rVV10 predicts that a sheet of Zr2Sn3S7Se3 (Cm) (1 layer) has a formation energy per atom of -0.8 eV/atom. PET-OMAD-S (machine-learned potential) predicts that YSc₃In₄N₈ (R3m, #160) has a formation energy per atom of -0.9 eV/atom. HSE06 hybrid DFT predicts that Ta₂Mo (I4/mmm, #139) (remark: doubtful: it includes the strain energy of another functional's geometry) has a formation energy per atom of -0.2 eV/atom. r2SCAN+D3(BJ) gives WMo₂S₃Te₃ (Cm, #8) a formation energy per atom of -0.6 eV/atom. SOGGA gives WPt₂Cu (P4/mmm, #123) (remark: doubtful: it includes the strain energy of another functional's geometry) a formation energy per atom of -0.3 eV/atom. MS1 predicts that BaPd₂Ge (R3̄m, #166) (remark: doubtful: it includes the strain energy of another functional's geometry) has a formation energy per atom of -0.7 eV/atom. r2SCAN meta-GGA predicts that Ti₆CrGa₅ (Immm, #71) has a formation energy per atom of -0.4 eV/atom. BEEF-vdW predicts that Ba₂Sr₃Pd (Immm, #71) (remark: doubtful: it includes the strain energy of another functional's geometry) has a formation energy per atom of -0.2 eV/atom.